Computed values

rev-vdW-DF2 gives CH3C(O)CHC(CH2)O adsorbed on Sc/Si-terminated ScSi(010) (axes c < a < b) (remark: the program warned about an electronic state) a smallest bond length between C of the adsorbate and Sc of the surface of 2.45 Å, a smallest bond length between O of the adsorbate and Sc of the surface of 2.01 Å, a longest intra-adsorbate C-C bond length of 1.51 Å and a longest C-O bond length in the adsorbate of 1.32 Å.